First-principles data

| Compound | Method | Remark | k_terrace per path for hopping (T = 100 °C) [s⁻¹] | k_terrace per path for hopping (T = 250 °C) [s⁻¹] | k_terrace per path for hopping (T = 400 °C) [s⁻¹] |
|---|---|---|---|---|---|
| single Bi adatom at a square-microfacet (A-type) step on the Pd(111) surface | transition-state theory on PBEsol | the same calculation in r2SCAN+rVV10 missed its lab check on barriers; only a scale, as the barrier is under 3 kT | 7.4e+10 | 1.7e+11 | 2.8e+11 |